According to r2SCAN+U, low-temperature orthorhombic lanthanum cuprate has an electric field gradient V_zz at La of -18.7 ×10²¹ V/m², an electric field gradient asymmetry η at the lanthanum nucleus of 0.05, a La quadrupolar coupling magnitude of 93.1 MHz, a maximum lanthanum nuclear quadrupole resonance (NQR) frequency of 19.9 MHz, an electric field gradient V_zz at Cu of -12.6 ×10²¹ V/m² and an electric field gradient asymmetry η at the copper nucleus of 0.08.

According to r²SCAN, Fr3Rb2AtO6 in C2/m has an electron DOS effective mass of 0.50 m0, an effective conduction band density of states (300 K) of 8.8e+18 cm^-3, an energy separation between the two lowest conduction bands of 2.57 eV, a hole eff. mass of 6.2 m0, a hole density-of-states effective mass of 16 m0 and an effective density of states in the valence band at 300 K of 1.6e+21 cm^-3.

At the r2SCAN+rVV10 level, NaTlHgCl4 in P21/m shows a 6s orbital population per Tl atom (occupied states) of 2.0, a normalized first moment of the occupied Tl 6s projected density of states about the VBM of -2.91 eV, a 6p orbital population per Tl atom (occupied states) of 0.7, a 5d orbital population per Hg atom (occupied states) of 10, a normalized first moment of the occupied Hg 5d projected density of states about the VBM of -5.54 eV and a 3p orbital population per Cl atom (occupied states) of 5.6.

According to r²SCAN, BaNi5P2 in Immm has a mean Bader basin volume V_Bader of Ba of 22.7 Å^3, a mean Bader basin volume V_Bader of Ni of 12.9 Å^3 and a mean Bader basin volume V_Bader of P of 14.7 Å^3.